Compound, Space group, Functional, Remark, ΔEf [eV atom⁻¹]
monoclinic PtPd3Ge2Si2, "Pm, No. 6", vdW-DF-cx, doubtful: it includes the strain energy of another functional's geometry, -0.49